Calculated properties

Calculations on trigonal SrFeCr₂O₈ (No. 164) with PET-OMat-S (machine-learned potential) (remark: without LO-TO splitting) yield a highest-frequency Γ mode without LO–TO splitting of 957 1/cm.